heavily doped InGaZnO4 (R3m) in which 1.4×10²¹ zirconium atoms per cm³ replace 11.1% of the gallium atoms (layered Ga/Zn ordering, periodically repeated neutral impurities, r2SCAN lattice of the pure host crystal, spin-orbit coupling not included) was studied in HSE06 on r2SCAN geometries (remark: this method missed its lab check), where its Burstein–Moss shift of the undoped host at the same electron concentration in the rigid-band approximation equals 1.341 eV, its rigid-band electron optical effective mass of the undoped host at equal carrier density equals 0.455 m0 and its rigid-band unscreened plasma energy of the pristine host at equal electron density equals 2.03 eV. Within r2SCAN+rVV10, P42/nmc tetragonal HfO2 containing 3.12% silicon and 3.12% titanium on the metal sites (fully relaxed Hf30SiTiO64 supercell, one special quasi-random structure) (remark: the tetragonal cell is distorted, and is tetragonal only on average) is found to have an average effective coordination number of O of 3.1 and an average first-shell bond length of O of 2.090 Å. Within rev-vdW-DF2, Mo_4/ML-MoTe2 (ML = monolayer) (lowest-energy isomer identified, without surface reaction) (remark: the same calculation in r2SCAN+rVV10 missed its lab check; rests on an intact structure that is metastable against reacting with the surface) is found to have a splitting energy into 2-atom + 2-atom adsorbed clusters of 3.13 eV. The reaction C2H5* → C2H4 + H* at a full inhibitor layer of iodoethane (bound by EtI → C2H5* + I*; 2.7 per nm²) on clean Cu(111) (supercell area of 1.48 nm²) was studied in r2SCAN+rVV10, where its dTS(C–H) of the bond cleaved in the reaction equals 1.65 Å, its C-Cu interatomic distance at the TS geometry (min. of 3 bonds broken in the reaction) equals 2.19 Å, its longest carbon–copper distance in the transition state among the 3 such bonds broken in the reaction equals 2.44 Å, its lower limit of the transition-state imaginary frequency equals 838 cm^-1 and its Ea(with ZPE) − Ea(without ZPE) equals -0.15 eV. Within RPBE ΔSCF on r2SCAN+rVV10 geometries, a surface Ru atom (bonded to 9 Ru, and to B and Cl of the adsorbate; 0.1 Å above the adsorbate-free surface's top heavy atom; one of 3 alike) beside intact adsorbed BCl3 on clean Ru(0001) (surface coverage 0.99 nm⁻²) (remark: its lab check passed, but had no case like this; at best metastable, as a reacted form is lower) is found to have a Ru 3d5/2 BE (vs. EF, one-point calibration to experiment) of 279.76 eV and a ΔBE(Ru 3d5/2) vs. the substrate peak of -0.23 eV. polar orthorhombic (Pca21) ZrO2 with La on 6.25% of the cation sites and compensating vacancies on 1.56% of the O sites, with the dopants filling adjacent cation planes in turn, normal to the polar phase's b axis (stress-free, Zr30La2O63 cell, uniform polarization reversal with oxygen crossing the cation planes, through Pbcm) was studied in r2SCAN+rVV10 (remark: this method missed its lab check; real films switch at far lower fields), where its Ec (intrinsic, max. path slope, forward) equals 15.3 MV/cm and its ideal coercive field from the steepest point of the switching energy profile, backward equals 15.3 MV/cm. Within r2SCAN+rVV10, the etch step (*O)3TiF + HF(g) → (*O)2TiF2···*OH (HF adding across the Ti-O back bond; Ti in place of the reacting Si atom) on α-cristobalite SiO2(101) with 4.9 single silanols per nm² (1.63 nm² cell) (remark: charges from the smooth valence density) is found to have a transition-state Bader charge q of the reacting titanium atom of 2.35 e, a transition-state Bader charge q of the reacting oxygen atom of -1.45 e, a transition-state Bader charge q of the reacting fluorine atom of -0.74 e and a transition-state Bader charge q of the reacting hydrogen atom of 0.71 e. Within r2SCAN-D4//ωB97X-D3(BJ), the gas-phase dissociative electron attachment e⁻ + TiCpF2 → TiCpF⁻ + F (remark: not checked against measurements; a ground state's spin is unsure) is found to have a 0 K thermochemical threshold energy of 5.70 eV. Within r2SCAN (VASP), Al on C's site at the stacking fault (4,1) on (0001) in SiC (space group P63mc) (4H polytype, Zhdanov numbers counted towards the Si face, charge -1) (remark: not checked against measurements; uncertain by about 0.005 eV from the potential step across the fault) is found to have an energy change on moving the guest from a bulk cubic site on its lower-energy side of the polar fault to the site nearest the fault plane (negative if bound) of -0.044 eV and an energy change on moving the guest from a bulk cubic site on its lower-energy side of the polar fault to the lowest-energy site near the fault (negative if bound) of -0.138 eV. Within LDA on r2SCAN+rVV10 geometries, a Pca2_1 ZrO2 (001) slab in vacuum (2 cation layers) (bulk polarization along c, 1×2 supercell, transfer of 1 O²⁻ per 53 Å² cell to the positive termination from the negative one, polarity assigned as cleaved) (remark: not checked against measurements; the film left that phase as it relaxed, and what it became depends on the search; rough, as the bare film leaves this phase) is found to have a reaction energy per pair of charges placed on the surfaces, relative to the clean slab (negative if favourable) of 0.016 eV. the gas-phase reaction e + Mo(O2CH)2 → Mo(O2CH) + O2CH⁺ + 2e with rearrangement of the cation was studied in PBE0-D3(BJ)//ωB97X-D3(BJ) (remark: not checked against measurements), where its 0 K thermochemical threshold energy equals 12.91 eV. Within DFT-r2SCAN, an H atom (neighbours Ga at 1.64 Å (which has 4 O), Zn at 1.84 Å (4 O); nearest O at 2.45 and 2.48 Å) at interstitial H (charge -1; as H on metal; nearest metals Ga at 1.6 Å, Zn at 1.8 Å, Zn at 2.5 Å, Ga at 2.6 Å and Zn at 2.7 Å) in amorphous InGaZnO4 cooled from the melt at 3 K/ps (remark: such values missed their lab check, which had only other elements; a learned potential made the glass; usually not the lowest form at this charge) is found to have a NQCC C_Q for ²H of 0.054 MHz and a η (EFG) of 0.51. Within PBEsol ΔSCF on HSE06 geometries, an O atom (bonded to 4 Hf at 2.11 to 2.39 Å; 2.6 Å into the amorphous HfO2 from the interface) in a stack of a-HfO2 on a-SiO2 (model 2) (remark: atoms' shifts narrowly missed their lab check; one small model of the interface) is found to have an O 1s core-level shift with respect to the mean binding energy in the a-HfO2 interior of 0.06 eV, an O 1s BE shift due to initial-state effects, relative to the average BE inside the a-HfO2 layer of 0.07 eV and a final-state term of ΔEB(O 1s) relative to the mean line inside the a-HfO2 of -0.01 eV. Within DFT-r2SCAN, Al at the Σ19 (116)[1-10] symmetric tilt grain boundary in bcc Mo (substituting on the most open Mo site, one solute atom per 0.61 nm²) (remark: this method missed its lab check) is found to have an E_seg relative to a substitutional site in bulk Mo (negative if bound) of -0.06 eV. adsorbed Al(C2H5)3 on Al-terminated RuAl(100) was studied in detailed balance with unit sticking on optB88-vdW//rev-vdW-DF2 (remark: the same calculation in rev-vdW-DF2 missed its lab check on binding energies), where its log10(k_des/s⁻¹) at 200 °C equals 2.0, its log10(k_des/s⁻¹) at 300 °C equals 5.0 and its log10(k_des/s⁻¹) at 400 °C equals 7.1. Within DFT-PBEsol, polar orthorhombic (Pca21) ZrO2 with Y on 6.25% of the cation sites and compensating vacancies on 1.56% of the O sites ((111) film at -3% biaxial strain, one quasi-random Zr30Y2O63 cell, uniform polarization reversal through the tetragonal structure) (remark: not checked against measurements) is found to have a polarization switching barrier of 17.4 meV per formula unit, a ΔE(reversed − initial), same dopant site occupancy of 13.3 meV per formula unit and a ferroelectric polarization Ps along c, half of the total reversal 2P_s of 49.9 μC cm⁻². Within optB88-vdW//r2SCAN+rVV10, the reaction RuCp2 → Ru(C5H5)* + C5H5* (RuCp2 = bis(cyclopentadienyl)ruthenium) on amorphous Ta2O5 surface bearing 4.7 OH groups per nm² (supercell area of 1.27 nm²) (remark: r2SCAN+rVV10 missed its lab check on barriers; one patch of a glass that a learned potential made; the saddle may be that of another motion; the slab has a lower form) is found to have a transition-state energy relative to the adsorbed state of 2.40 eV and an ETS relative to the separated reactants of 1.19 eV. the gas-phase dissociative ionization e⁻ + GaMe(NHMe) → GaMe + NHMe⁺ (rearranged) + 2 e⁻ was studied in B2GP-PLYP-D3(BJ)//ωB97X-D3(BJ) (remark: not checked against measurements), where its 0 K thermochemical threshold energy equals 7.82 eV. an adsorbed F atom on the Ir(111) surface (least strongly bound atom of the F adlayer (10.3 nm⁻², 6 per cell), lowest-energy site, other adatoms remaining on the surface) was studied in rev-vdW-DF2, where its max. host atom displacement (combined effect of all F in the cell) equals 0.07 Å and its elastic energy stored in the cell's host lattice by all its fluorine atoms equals 0.17 eV. rutile TiO2 with 4 Si for Ti in 8 formula units (one quasi-random cell, stress-free, space group Cm, the ideal rutile cell's axes a ≤ b) was studied in r2SCAN+rVV10 (remark: not checked against measurements), where its a-axis length equals 4.394 Å, its b-axis lattice constant equals 4.394 Å, its unit-cell edge length c equals 2.816 Å, its formula unit volume Vfu equals 27.18 Å3 and its maximum deviation of the cell angles from 90° equals 0.4 degrees. Within DFT-HSE06, wurtzite GaN with Sc on 20.8% of the cation sites (stress-free, one quasi-random Ga38Sc10N48 cell, single domain) (remark: the same calculation in r2SCAN+rVV10 missed its lab check) is found to have a piezoelectric coefficient d33 of 6.4 pm/V, a piezoelectric coefficient d31 of -2.7 pm/V, a piezoelectric coefficient d15 of -3.2 pm/V and an effective d33,f of a film clamped by its substrate, along c of 4.30 pm/V. heavily doped InGaZnO4 (R3m) in which 3.1×10²¹ tin atoms per cm³ replace 25% of the zinc atoms (layered Ga/Zn ordering, periodically repeated neutral impurities, r2SCAN lattice of the pure host crystal, spin-orbit coupling not included) was studied in DFT-r2SCAN (remark: not checked against measurements; the conduction band edge is ill-defined), where its energy of the lowest split conduction-band-edge level in the doped crystal relative to the undoped edge equals -0.715 eV, its Bloch spectral weight of the lowest-lying level of the split CB edge equals 82 %, its dopant-induced shift of the second-lowest CBM sublevel equals 1.728 eV and its unfolded spectral weight of the second-lowest component of the split conduction band minimum equals 17 %. Within DFT-r2SCAN, an ordered substitutional alloy with Y occupying 1/8 of the Al sites in AlN (space group P63mc) (wurtzite-type, uncharged Al7YN8 cell in space group P3m1, [0001] tensile loading with all other stresses relaxed to zero) is found to have a volumetric strain at a tensile strain of 1% of 0.5 %, a volumetric strain at a tensile strain of 2.5% of 1.4 %, a volumetric strain at a tensile strain of 5% of 2.8 %, a volumetric strain at a tensile strain of 7.5% of 4.4 %, a volumetric strain at a tensile strain of 10% of 6.1 % and a volumetric strain at a tensile strain of 12.5% of 7.9 %. Vac_B–H_i in h-BN (at the measured lattice, charge 0, spin 1, about C2v symmetry, nucleus: B with 3 N at 1.40 to 1.45 Å, 1.4 Å from the atom with the most spin, mean of 2 alike, the higher in isotropic coupling's size of 2 such) was studied in r2SCAN on HSE06 geometries (remark: in a test radical the isotropic part was over 25% off the all-electron value), where its isotropic component of the boron-11 hyperfine interaction equals -10.4 MHz and its A_dip(¹¹B) (A∥ = A_iso + 2A_dip) equals 3.38 MHz.